Calculated properties

revTPSS run on W₂B₃ (#44) (remark: doubtful: it includes the strain energy of another functional's geometry) finished: ΔH_f = -0.36 eV/atom
hybrid DFT (HSE06) run on Ca3S2BrCl (Cm) finished: ΔH_f = -2.32 eV/atom